When BPd2 (orthorhombic, Pnnm) is measured, the density is 9.93 g/cm³ (theoretical density). BPd2 [R-3m, No. 166] was studied in rev-vdW-DF2, where its mass density equals 9.69 g/cm3 and its density of states at the Fermi level equals 0.268 per eV per atom.

The (111) surface of Lu4Zr3O12 [P-1] was studied in r2SCAN+rVV10, where its ionization potential (IP) equals 6.37 eV.